Simulation summary

r2SCAN gives an O atom (of a hydroxyl; neighbours Zn at 2.02 Å (which has 3 O), Zn at 2.14 Å (5 O), In at 2.37 Å (6 O); H at 0.966 Å; 0.97 Å from the defect) at interstitial H (charge -1; as a hydroxyl; nearest metals Zn at 2.5 Å, Ga at 2.7 Å, Zn at 2.7 Å, In at 2.8 Å and Zn at 2.8 Å) in amorphous form of InGaZnO₄ (remark: not checked against measurements; a learned potential made the glass; metals trap two of the electrons, and in HSE06 such forms are almost never as stable as charge +1; includes a lasting rearrangement of the glass; without the cell's charged background, about 0.2 eV higher per unit of positive charge; with the core hole its sign may differ) a ΔEB(O 1s, initial state) with respect to the pristine-film O average of 0.47 eV and an initial-state O 1s core-level shift (CLS) from the same atom's binding energy in the pristine structure of 0.69 eV.